{"formula": "TiRuAl2", "sg": "F-43m", "case": "+1.5% biaxial strain in the (111) plane", "xc": "MVS", "directionally averaged hole effective mass (harmonic mean) [m_e]": 0.612}
{"formula": "Mn2Co3In", "sg": "Cmmm", "case": "constrained to the Mn2Co3Al lattice", "xc": "PBEsol", "electronic DOS in a window of about ±0.2 eV centered on the Fermi energy [states/eV per atom]": 0.492, "spin polarisation near the Fermi level [%]": 82.22, "maximum local spin moment [Bohr magnetons]": 2.614}
{"formula": "Sc5Sb", "sg": "Cmmm", "xc": "MS-PBEl", "calculated band gap Eg [eV]": 0.00}
{"formula": "Hf3TaSn2", "sg": "P-3m1", "xc": "WC", "remark": "doubtful: it includes the strain energy of another functional's geometry", "formation energy from the elements [eV per atom]": -0.27}
{"formula": "Zr3Ta4C7", "sg": "R3m", "case": "-3% biaxial strain in the (0001) plane", "xc": "vdW-DF-cx", "calculated band gap Eg [eV]": 0.00}
{"formula": "A15 Nb3Au", "case": "biaxially strained by +3% in the (111) plane", "xc": "HSE06", "electronic DOS in a window of about ±0.2 eV centered on the Fermi energy [states/eV per atom]": 1.017}
{"formula": "Mn3Ga", "sg": "Fm-3m", "xc": "BEEF-vdW", "remark": "not the ground state", "net magnetization [μB per atom]": 1.00, "observed": "Mn3Ga (cubic D0_3, Fm-3m): saturation moment per atom = 0.133 μB (film, 300 K, on V-buffered MgO, possible atomic disorder)"}
{"formula": "FePt3Pd8", "sg": "P2/m", "case": "constrained to the FePt3Ni8 lattice", "xc": "PBEsol", "calculated band gap Eg [eV]": 0.00}